Simulation summary

Calculations on Al on Hf's site in HfSnO4 in Cmmm with HSE06 hybrid DFT (remark: further charges may be stable) yield a transition level above valence band (0/-1) of 0.70 eV and a transition level below conduction band (0/-1) of 3.41 eV. Calculations on a Ga_Mg center in magnesium gallium fluoride (MgGaF5) in #20 with HSE06 hybrid DFT yield a transition level above valence band (+1/-1) of 6.97 eV and a transition level below conduction band (+1/-1) of 1.37 eV. With HSE06 hybrid DFT, we obtain for a F_Se center in bismuth indium selenide (BiInSe3) in #160 (crystallographic site 3a located at 0, 0, 0.82) a transition level above valence band (+1/0) of 1.22 eV and a transition level below conduction band (+1/0) of 0.00 eV. Calculations on a S_N center in Ba2MgC6O6N6 in #148 with r²SCAN with HSE06 band edges (remark: further charges may be stable) yield a transition level above valence band (+1/0) of 3.95 eV, a transition level below conduction band (+1/0) of 1.74 eV, a transition level above valence band (0/-1) of 4.96 eV and a transition level below conduction band (0/-1) of 0.74 eV.